{"compound": "InMe3 adsorbed on amorphous SiO2 with 4.1 OH per nm²", "system": "undissociated, 0.69 molecules/nm²", "method": "RPA+rSE@PBEsol//r²SCAN+rVV10", "remark": "not checked against measurements; one small patch, and a learned potential made the glass; the surface is metastable, as it has a lower form", "ΔE_ads (negative means binding) [eV]": -0.76}